## BeS2Zn [P4_12_12]
HSE06 results
calculated minimum vertical gap between the valence and conduction bands: 4.61 eV

## CdGe2Li4S4Te3 [C2]
HSE06 results
calculated minimum vertical gap between the valence and conduction bands: 2.86 eV
bandgap calculated with spin–orbit coupling (SOC): 2.64 eV